Calculated properties

Cr3Co4Sn2 [P-3m1] by PET-OMat-S (machine-learned potential) (remark: not the ground state) => volume 13.5 Å³ per atom